crystal; space group; method; atomic volume [Å^3/atom]
Ni2Be4P; P4/mmm; r²SCAN; 10.0